crystal; space group; theory; DOS within ~0.2 eV of E_F [states/eV per atom]; spin polarisation near the Fermi level [%]; max. atomic spin moment m_s [μB]
AlAg₃Co₄; Cm; LDA (VWN); 1.009; -61.48; 1.573